crystal	system	theory	remark	result
metal-insulator-metal stack of monoclinic (010) HfO₂ with (001) TiN electrodes and an additional oxygen dose of 7.5 × 10¹⁴ atoms/cm²	O vacancy (1.6 Å into the monoclinic HfO2(010) from the electrode's outer plane; nearest its centre are Hf at 2.1 Å, Ti at 2.1 Å and O at 2.2 Å) in a stack	PBEsol on r²SCAN geometries	atoms' shifts narrowly missed their lab check; one small model of the interface; a lower structure may be missing	initial-state N 1s binding-energy shift caused by the defect (one atom 2.7 Å from the defect's centre) 0.30 eV; initial-state O 1s binding-energy shift caused by the defect (one atom 2.8 Å from the defect's centre) 0.07 eV; initial-state O 1s binding-energy shift caused by the defect (one atom 2.9 Å from the defect's centre) 0.10 eV; initial-state Ti 2p binding-energy shift caused by the defect (one atom 2.9 Å from the defect's centre) 0.12 eV; initial-state N 1s binding-energy shift caused by the defect (one atom 2.9 Å from the defect's centre) 0.22 eV; initial-state O 1s binding-energy shift caused by the defect (one atom 3.1 Å from the defect's centre) 0.07 eV
polar-oriented Al₀.₂₅Ga₀.₇₅N with Si₃N₄ overlayers	N vacancy (charge +3; 1.8 Å into the amorphous Si3N4 from the interface at the N face (000-1) of Al0.25Ga0.75N; nearest its centre are Si at 2.1 Å, N at 2.7 Å and N at 2.7 Å) in a stack	PBEsol on HSE06 geometries	atoms' shifts narrowly missed their lab check; one small model of the interface	initial-state N 1s binding-energy shift caused by the defect (one atom 3.3 Å from the defect's centre) 0.90 eV; initial-state Si 2p binding-energy shift caused by the defect (one atom 3.3 Å from the defect's centre) 1.28 eV; initial-state Si 2p binding-energy shift caused by the defect (one atom 3.4 Å from the defect's centre) 0.88 eV
Al₂O₃ on (0001) Al₀.₂₅Ga₀.₇₅N	O vacancy (charge 0; 1.1 Å into the amorphous Al2O3 from the interface at the N face (000-1) of Al0.25Ga0.75N; nearest its centre are N at 0.2 Å, Al at 1.7 Å and Al at 1.7 Å) in a stack	PBEsol on HSE06 geometries	atoms' shifts narrowly missed their lab check; one small model of the interface; the glass has partly ordered; atoms move off their sites	initial-state N 1s binding-energy shift caused by the defect (one atom 0.2 Å from the defect's centre) -1.75 eV; initial-state Al 2p binding-energy shift caused by the defect (mean over 2 atoms 1.7 Å from the defect's centre) -0.65 eV; initial-state Al 2p binding-energy shift caused by the defect (one atom 1.9 Å from the defect's centre) -0.76 eV; initial-state O 1s binding-energy shift caused by the defect (one atom 2.6 Å from the defect's centre) -0.24 eV; initial-state N 1s binding-energy shift caused by the defect (mean over 2 atoms 2.9 Å from the defect's centre) -0.10 eV; initial-state O 1s binding-energy shift caused by the defect (mean over 2 atoms 2.9 Å from the defect's centre, the lower in value of 2 sorts there) -0.17 eV
polar-oriented GaN with SiO₂ overlayers	N vacancy (charge +1; 5.9 Å into the GaN from the interface at the N face (000-1) of GaN; nearest its centre are Ga at 1.9 Å, Ga at 2.0 Å and Ga at 2.0 Å) in a stack	PBEsol on HSE06 geometries	atoms' shifts narrowly missed their lab check; one small model of the interface	initial-state N 1s binding-energy shift caused by the defect (mean over 7 atoms 3.2 Å from the defect's centre) 0.48 eV; initial-state Ga 2p binding-energy shift caused by the defect (one atom 3.3 Å from the defect's centre) 0.34 eV
nitrided SiO₂ film on the polar 4H-SiC surfaces	O vacancy (charge +2; 3.0 Å into the amorphous SiO2 from the interface at the Si face (0001) of 4H-SiC; nearest its centre are Si at 1.8 Å, O at 2.0 Å and O at 2.1 Å) in a stack	PBEsol on HSE06 geometries	atoms' shifts narrowly missed their lab check; one small model of the interface	initial-state N 1s binding-energy shift caused by the defect (one atom 2.5 Å from the defect's centre) 1.76 eV; initial-state Si 2p binding-energy shift caused by the defect (one atom 2.5 Å from the defect's centre) 1.22 eV; initial-state N 1s binding-energy shift caused by the defect (one atom 2.6 Å from the defect's centre) 1.22 eV; initial-state O 1s binding-energy shift caused by the defect (one atom 2.7 Å from the defect's centre) 1.13 eV; initial-state Si 2p binding-energy shift caused by the defect (mean over 2 atoms 2.8 Å from the defect's centre) 1.15 eV; initial-state N 1s binding-energy shift caused by the defect (one atom 2.8 Å from the defect's centre) 1.13 eV
Si3N4 on Si(111)	N dangling bond (backed by three Si) (charge -1; 5.1 Å into the amorphous Si3N4 from the interface; nearest its centre are N at 0.0 Å, Si at 1.7 Å and Si at 1.8 Å) in a stack	PBEsol on HSE06 geometries	atoms' shifts narrowly missed their lab check; one small model of the interface	initial-state N 1s binding-energy shift caused by the defect (one atom 2.9 Å from the defect's centre) -0.57 eV; initial-state N 1s binding-energy shift caused by the defect (one atom 3.0 Å from the defect's centre, the lower in value of 2 sorts there) -0.65 eV; initial-state N 1s binding-energy shift caused by the defect (mean over 3 atoms 3.0 Å from the defect's centre, the higher in value of 2 sorts there) -0.52 eV; initial-state N 1s binding-energy shift caused by the defect (one atom 3.1 Å from the defect's centre) -0.59 eV; initial-state N 1s binding-energy shift caused by the defect (one atom 3.2 Å from the defect's centre) -0.62 eV; initial-state Si 2p binding-energy shift caused by the defect (one atom 3.4 Å from the defect's centre, the lower in value of 2 sorts there) -0.48 eV